Simulation summary

LAK on r2SCAN geometries predicts that a Zn atom (bonded to 4 O; 3.75 Å from the defect) at an O vacancy holding two H (charge +2; as one H on metal and a hydroxyl; the missing O was bonded to 2 In and 1 Ga; nearest metals Ga at 1.8 Å, In at 2.4 Å, Zn at 2.9 Å, In at 3.0 Å and In at 3.7 Å) in a-InGaZnO4 (cooling rate 270 K/ps) (remark: such values missed their lab check; a learned potential made the glass) has a C_Q(⁶⁷Zn) of -12.8 MHz.